Computed values

HfZr5C4 in C2/m, (100) surface, 6.9 Å film
functional: DFT (PBEsol)
work function: 3.3 eV

CrP in I41md, (100) surface, 10.5 Å film
functional: DFT (r2SCAN)
remark: doubtful
work function: 4.6 eV

(110)-oriented tetragonal SrCa₂Au surface in P4mm, film thickness 5.3 Å
functional: r2SCAN+SOC
work function: 2.6 eV

(101)-oriented tetragonal Nb₅CrMn₄ surface in P4/mmm, film thickness 11.9 Å
functional: r2SCAN+rVV10
work function: 4.0 eV

(010)-oriented orthorhombic Ti₂Ru surface in Cmcm, film thickness 13.2 Å
functional: DFT (r2SCAN)
work function: 4.4 eV

(010)-oriented orthorhombic ScAlGe surface in Cmcm, film thickness 9.8 Å
functional: DFT (PBEsol)
work function: 3.0 eV

Ba6Mg2In in Fmmm, (110) surface, 11.2 Å film
functional: vdW-DF
work function: 1.1 eV

(100)-oriented tetragonal Sr₃BiS₄ surface in I4/mmm, film thickness 6.0 Å
functional: hybrid DFT (HSE06)
remark: doubtful
work function: 2.0 eV